Simulation summary

crystal & space group & case & theory & remark & binding energy (positive if they attract) [eV] \\
\hline
ruthenium metal & No. 194 & pair of substitutional magnesium (replacing ruthenium) and interstitial carbon atoms, 2.11 Å pair in a 96-site cell, 4 host atoms common to both first shells, C–Ru coordination number 5 & r²SCAN & not checked against measurements; the interaction reaches far, so further shells and periodic images may matter & 0.378 \\